Task: estimate the r²SCAN result for SiSnO4 in #65.
Answer: computed band gap 3.02 eV